First-principles data

Crystal  Space group  System  Theory  Remark  Substitution energy [eV]
Ru₂Co₃NiAl₆  Pmmm  substitutional Ge impurity at the Al site (next to 6 Al, 4 Co, 2 Ni and 2 Ru), 1 in 12  HSE06  doubtful: it includes the strain energy of another functional's geometry  0.93
stannite-type copper cadmium tin sulfide  -  substitutional I impurity at the S site, 1 in 16  r²SCAN+D3(BJ)-ATM  -  1.37
MgMoIr₂  P4/mmm  substitutional Pt impurity at the Ir site, 1 in 16  r²SCAN+SOC  doubtful: it includes the strain energy of another functional's geometry  -0.54
YAgS₂  P2₁2₁2₁  substitutional I impurity at the S site (site 2 of 2), 1 in 16  PBEsol  -  1.43
CaNi₂Ga  C2/m  substitutional Na impurity at the Ca site (20-fold site), 1 in 9  r²SCAN+rVV10  -  1.08
YSc₂Pd₄Zn  R-3m  substitutional Li impurity at the Zn site, 1 in 4  HSE06  -  0.25
ordered Hf₀.₂₅Zr₀.₂₅Ti₀.₅S₂  -  substitutional Sn impurity at the Ti site in a sheet, 1 in 6  r2SCAN  -  3.43
WP2  C2/m  Ta substituting for W, 1 in 12  r2SCAN  -  -0.86
TaMo₂CrN₂  P4mm  substitutional C impurity at the N site (next to 4 Cr, 1 Mo and 1 Ta), 1 in 8  r²SCAN+rVV10  -  1.62
Ba₃In₅  P6₃/mmc  substitutional Pb impurity at the In site (3-fold site), 1 in 20  r2SCAN  -  -0.26
SrAu₃Si₂  P-1  substitutional Al impurity at the Si site (6-fold site), 1 in 8  BLYP  doubtful: it includes the strain energy of another functional's geometry  -0.98
IrCoCu₂Al₆  P3m1  substitutional Au impurity at the Ir site, 1 in 4  PBEsol  -  1.13